When orthorhombic Sc₂S₃(001)/cubic LiAlGe(110) is calculated with r2SCAN+rVV10, the work of separation is 0.643 J/m2, the minimum distance across the interface d_min is 2.38 Å and the interface dipole barrier is 0.430 eV.
We ran r2SCAN+rVV10 on hexagonal CuI(112̄0)/cubic SrSe(100) and found that its work of separation is 0.364 J/m2, its minimum distance across the interface d_min is 2.29 Å and its interface dipole barrier is 1.03 eV.
We ran r2SCAN+rVV10 on hexagonal NiSb(101̄0)/cubic TaN(100) and found that its work of separation is 1.37 J/m2, its minimum distance across the interface d_min is 2.82 Å and its contact potential is 1.73 eV.
When tetragonal Sn(110)/orthorhombic Cu₂CdSiSe₄(010) is calculated with r2SCAN+rVV10 (remark: this method failed a lab check: work of separation), the work of separation is 0.480 J/m2.
We ran r2SCAN+rVV10 on I4/mmm TiAl3(112) on F-43m AlSb(110) (remark: this method failed a lab check: work of separation) and found that its work of separation is 1.34 J/m2.
We ran r2SCAN+rVV10 on Fm-3m K2SiF6(111) on R-3 MgPdF6(0001) and found that its work of separation is 0.525 J/m2, its minimum distance across the interface d_min is 2.05 Å and its interface dipole barrier is -2.49 eV.
When cubic TiRe(110)/tetragonal AgInSe₂(110) is calculated with r2SCAN+rVV10 (remark: this method failed a lab check: work of separation), the work of separation is 2.28 J/m2.
When F-43m NbFeSb(110) on Pm-3m BaSnO3(110) is calculated with r2SCAN+rVV10, the work of separation is 2.44 J/m2, the minimum distance across the interface d_min is 1.91 Å and the interface dipole barrier is -0.310 eV.
When tetragonal YSi₂(103)/trigonal HfS₂(0001) is calculated with r2SCAN+rVV10 (remark: this method failed a lab check: work of separation), the work of separation is 0.378 J/m2.
We ran r2SCAN+rVV10 on cubic NbN(100)/cubic SrPo(100) (remark: this method failed a lab check: work of separation) and found that its work of separation is 0.657 J/m2.
We ran r2SCAN+rVV10 on P-421m BaS3(001) on P4/nmm Ba2OTe(001) and found that its work of separation is 0.304 J/m2, its minimum distance across the interface d_min is 3.31 Å and its interface dipole barrier is 0.502 eV.
We ran r2SCAN+rVV10 on the SnO₂(110)/Ag(111) interface (remark: this method failed a lab check: a work of adhesion's change between two substrates) and found that its work of separation is 1.28 J/m2, its metal–substrate work of adhesion Wa (not exceeding 2σ_metal) is 1.28 J/m2 and its angle of contact is 88.2 °.